Simulation summary

With PBE0-D4//rev-vdW-DF2, we obtain for solid Zn2(C7H16NO)2(Et)2 (C7H16NO has SMILES CN(C)CCC(C)(C)[O-]) (molecular crystal, SG P21/c, 2 f.u./primitive cell) (remark: the same calculation in rev-vdW-DF2 missed its lab check on differences between like compounds; melting and decomposition are ignored; this method overstates metal-organics' vapor pressures, on average over tenfold) a common logarithm of the equilibrium vapor pressure in Pa at 25 °C of 0.0, a common logarithm of the equilibrium vapor pressure in Pa at 100 °C of 3.6, a common logarithm of the equilibrium vapor pressure in Pa at 150 °C of 5.3, a common logarithm of the equilibrium vapor pressure in Pa at 200 °C of 6.6 and a T_subl at p_sat = 1 Torr of 338 K.
Calculations on the gas-phase ion-pair formation e⁻ + As(NMe2)2 → As(NMe2)⁺ + NMe2⁻ + e⁻ with ωB97M-V//ωB97X-D3(BJ) (remark: not checked against measurements) yield a 0 K thermochemical threshold energy of 8.70 eV.
Calculations on decohesion between adjacent (110) planes in cubic gallium antimonide (F-43m, #216) (gallium and antimony in the top layer of each fracture surface, split between planes spaced 2.17 Å apart) with r2SCAN meta-GGA (remark: on a k-mesh that may miss the band edges) yield a calculated energy gap E_g with the separation across the cleavage plane rigidly increased by 1.05 Å of 0.12 eV, a calculated energy gap E_g with the separation across the cleavage plane rigidly increased by 1.4 Å of 0.09 eV, a calculated energy gap E_g with the separation across the cleavage plane rigidly increased by 1.9 Å of 0.00 eV, a calculated energy gap E_g with the separation across the cleavage plane rigidly increased by 2.6 Å of 0.00 eV and a calculated energy gap E_g with the separation across the cleavage plane rigidly increased by 3.6 Å of 0.00 eV.
With harmonic transition-state theory on optB88-vdW//rev-vdW-DF2, we obtain for the reaction AlH3(N(CH3)3)* → AlH3* + N(CH3)3* on Al/Ni-terminated NiAl(110) precovered with 3.2 CH2CHCH2 per nm² (lateral cell area: 0.94 nm²) (remark: the same calculation in rev-vdW-DF2 missed its lab check on clean surfaces' barriers; only an estimate, as no saddle converged; may be too fast, as any rise to the separated fragments isn't counted) a log10 of the forward rate coefficient in s⁻¹ at 200 °C of 9.3, a log10 of the forward rate coefficient in s⁻¹ at 300 °C of 10.1, a log10 of the forward rate coefficient in s⁻¹ at 400 °C of 10.6 and a log10(s_r) at 300 °C, with s_r the reactive sticking coefficient without blocking by the layer of 0.0.